Calculated properties

Formula; Symmetry; Functional; Mean electron effective mass [electron masses]
C₁₀H₈N₁₄Zn; P1̄, triclinic; r²SCAN+rVV10; 13.00
C₁₈H₁₈Cu₃N₁₈Na₂O₆; P1̄, triclinic; r²SCAN+rVV10; 34.00
Sr₂Ga₂F₁₀·H₂O; Cmce, orthorhombic; r2SCAN meta-GGA; 0.60
VLiSi₂O₆ pyroxene; -; r²SCAN+U; 46.00